Computed values

Within MACE-MPA-0 (machine-learned potential), a neutral N-site vacancy (site 2 of 4) in Sn3N4 (P31c) (in the nitrogen-rich limit, using a cell of 28 atoms) is found to have a formation energy of 0.14 eV.
Within optB88-vdW, neutral Al on the As site (next to 4 In) in ordered In0.4Ga0.2Al0.4As (Cm) (vs. pure elements, 30 atoms/cell) (remark: doubtful: it includes the strain energy of another functional's geometry) is found to have a formation energy of 1.93 eV.
Neutral Zn on the Pd site in β1-PdZn (in the zinc-rich limit, using a cell of 32 atoms) was studied in SCAN (remark: doubtful: it includes the strain energy of another functional's geometry), where its formation energy equals 0.25 eV.
Within GGA-PBEsol, neutral In on the Ga site in In2GaP3 (Imm2) (vs. pure elements, 30 atoms/cell) is found to have a formation energy of 0.40 eV.
Within GGA-PBEsol, a neutral Ge-on-Sn antisite (next to 2 Ge, 1 Si and 1 Sn) in Sn2Ge3Si3 (P1) (32-atom cell, from the pure elements) is found to have a formation energy of -0.13 eV.
Within rSCAN, a neutral O-site vacancy (4-fold site) in HfZr2SiO8 (I-4) (vs. pure elements, 24 atoms/cell) (remark: doubtful: it includes the strain energy of another functional's geometry) is found to have a formation energy of 6.38 eV.
Within GGA-PBE, a neutral As vacancy in CdAs2O6 (P-31m) (27-atom cell, from the pure elements) is found to have a formation energy of 10.19 eV.
Within MACE-MPA-0 (machine-learned potential), neutral Sn on the Si site (site 4 of 4) in ordered Sn0.2Si0.8C (R3m) (vs. pure elements, 40 atoms/cell) is found to have a formation energy of 2.58 eV.